DFT results

Crystal & Symmetry & expt. & Theory & Result \\
\hline
TiMoS$_{3}$Se & P3m1, No. 156 & - & LDA & C$_{44}$ 10.37 GPa; ν$_{VRH}$ 0.297 \\
RuRhAl2 & Fm-3m & - & r2SCAN & C$_{44}$ 128.7 GPa; ν$_{VRH}$ 0.250; longitudinal sound speed in the polycrystalline material 6.979 km s⁻¹; transverse wave speed c$_{T}$ in a polycrystalline solid 4.030 km s⁻¹; θ$_{D}$^el 564.0 K \\
Au$_{2}$PdIn & P3m1, No. 156 & - & SevenNet-l3i5 (machine-learned potential) & C$_{44}$ 32.50 GPa; ν$_{VRH}$ 0.414; longitudinal sound speed in the polycrystalline material 2.945 km s⁻¹; transverse wave speed c$_{T}$ in a polycrystalline solid 1.128 km s⁻¹; θ$_{D}$^el 143.7 K \\
AlScO3 & Pm-3m & AlScO3 (Pnma): transverse speed of sound = 4.86 km/s (polycrystal, bulk density 4.15 g/cm3); AlScO3 (perovskite, Pnma): longitudinal speed of sound = 10.08 km/s (isotropic aggregate value) & PBEsol & C$_{44}$ 129.8 GPa; ν$_{VRH}$ 0.234; longitudinal sound speed in the polycrystalline material 9.695 km s⁻¹; transverse wave speed c$_{T}$ in a polycrystalline solid 5.711 km s⁻¹; θ$_{D}$^el 892.9 K \\
fcc titanium & - & Ti (P63/mmc): Poisson's ratio = 0.321 (293 K), transverse speed of sound = 3125 m/s (298 K); Ti (phase not stated): longitudinal speed of sound = 6070 m/s (polycrystal, 293 K, isotropic, unbounded solid); Ti (α, A3, P63/mmc): Debye temperature = 415 K & revPBE & C$_{44}$ 59.67 GPa; ν$_{VRH}$ 0.346; longitudinal sound speed in the polycrystalline material 5.785 km s⁻¹; transverse wave speed c$_{T}$ in a polycrystalline solid 2.806 km s⁻¹; θ$_{D}$^el 359.7 K \\
hafnium oxide (HfO$_{2}$) & P4$_{2}$/nmc, No. 137 & HfO2 (phase not stated): Poisson's ratio = 0.2 & MACE-MPA-0+D3(BJ) (machine-learned potential) & C$_{44}$ 11.10 GPa; ν$_{VRH}$ 0.360 \\
In6GaPAs6 & R3m & - & PET-OMat-S (machine-learned potential) & C$_{44}$ 24.05 GPa; ν$_{VRH}$ 0.273; Vickers hardness (empirical model) 4.077 GPa; longitudinal sound speed in the polycrystalline material 4.086 km s⁻¹; transverse wave speed c$_{T}$ in a polycrystalline solid 2.284 km s⁻¹; θ$_{D}$^el 248.1 K \\
NbSiC$_{2}$ & P3m1, No. 156 & - & PET-MAD-S 1.6 (machine-learned potential) & C$_{44}$ 74.47 GPa; ν$_{VRH}$ 0.279; longitudinal sound speed in the polycrystalline material 8.261 km s⁻¹; transverse wave speed c$_{T}$ in a polycrystalline solid 4.576 km s⁻¹; θ$_{D}$^el 658.0 K \\